DFT results

- low-density a-InGaZnO₄ model with ρ = 5.53 g·cm⁻³, Ga atom (bonded to 4 O; 2.45 Å from the defect) at interstitial H (charge -1; as H on metal; nearest metals Ga at 1.5 Å, Ga at 2.5 Å, Zn at 2.8 Å, Ga at 3.3 Å and Ga at 3.4 Å): HSE06 on r2SCAN geometries (remark: such values missed their lab check; a learned potential made the glass; usually not the lowest form at this charge; includes a lasting rearrangement of the glass) quadrupole interaction constant C_Q of the ⁷¹Ga nucleus 12.2 MHz